Simulation summary

According to r2SCAN+rVV10, the reaction H2O(g) → OH* + H* (dissociative adsorption) at two top atoms that surface each other across a trough (bare Si and bare Si) on otherwise hydrogen-covered silicon (110) surface (1.25 nm² cell) (remark: not checked against measurements) has an energy of adsorption before reaction, with negative values for bound states of -0.18 eV and an energy of reaction, from isolated reactants to product of -2.87 eV.